SnSi5C6 [Cm, monoclinic]; DFT-PBEsol; ΔHf: -0.03 eV/atom
MgZn2O3 [Cmc2_1, orthorhombic], -1% uniaxial strain along [010]; DFT-PBEsol; strain energy per atom: 0.459 meV/atom; uniaxial stress (tension positive): -1.139 GPa
Fe3NiB4 [Pm, monoclinic]; DFT-PBEsol; density ρ: 7.258 g/cm³; average nearest-neighbor distance: 1.948 Å; a-axis lattice constant: 3.952 Å; unit cell dimension b: 2.948 Å; c: 5.293 Å; β angle of the conventional unit cell: 90.68 deg
Mg2HfZrO6 [I4/m, tetragonal]; DFT-PBE; ΔHf: -2.83 eV/atom
Pb2FeNbO6 [P4/mmm, tetragonal]; DFT-PBE; net magnetic moment μ: 0.43 μ_B/atom
CdHgSeTe [R3m, rhombohedral], at 1 GPa; DFT-PBE; a-axis lattice constant: 4.513 Å; c: 22.07 Å; density ρ: 6.647 g/cm³; average nearest-neighbor distance: 2.727 Å; distance from selenium to the closest atom in its first coordination shell: 2.690 Å; first-shell Se bond distance (max.): 2.714 Å
CuVOSe [Pmm2, orthorhombic]; RPBE; net magnetic moment μ: 0.45 μ_B/atom
Hf2SSe2Te [P3m1, trigonal]; rev-vdW-DF2; density ρ: 7.395 g/cm³; average nearest-neighbor distance: 2.680 Å; a-axis lattice constant: 3.646 Å; c: 13.16 Å; ⟨dNN⟩ (Hf site, 6-fold coordination): 2.714 Å